Simulation summary

Formula, Case, Method, Remark, "E_a (overall, without ZPE) [eV]", ZPE(TS) − ZPE(IS) [eV], Preexponential factor A at 300 °C [s⁻¹]
nitrogen ingress at the (111) face of rhodium, "most weakly bound atom of a 10.6 atoms/nm² N adlayer (6 per cell), the rest remaining adsorbed, from its most stable subsurface site within 2.15 Å of the surface to its most stable site at a depth of 2.15–4.3 Å", rev-vdW-DF2, not checked against measurements, 1.54, -0.02, 8.2e+12
indiffusion of atomic boron at the aluminum/scandium-terminated Al3Sc(111) surface, "1.1 B/nm², most stable site at depth ≤ 2.15 Å → most stable site at 2.15–4.3 Å depth", rev-vdW-DF2, not checked against measurements; a host atom moved far off its site, 1.80, 0.01, 3.4e+12